First-principles data

monoclinic CaLi4P2 in C2/m; PBEsol; lattice constant a 7.299 Å; lattice constant b 4.215 Å; lattice constant c 7.847 Å; density 1.878 g/cm³; mean distance to the nearest neighbour 2.558 Å; mean distance from P to its 10 nearest neighbours 2.719 Å